## (2×1) Si(100) with one fluorine atom chemisorbed on each atom of the surface dimers, etch step F2(g) → F (on a further Si and a further Si) + F (on the site's own Si), with the surface's Si-Si parted (the first reaction of F2 near the Si-Si back bond of (*Ge)(*Si)SiF2; once the site has reacted with 1 F2; Ge in place of one of the site's Si neighbours), in-plane cell area of 1.18 nm²
r2SCAN+rVV10 results
remark: not checked against measurements
adsorption energy before reaction (negative if bound): -0.19 eV
reaction energy (from the separated reactants to the product): -6.11 eV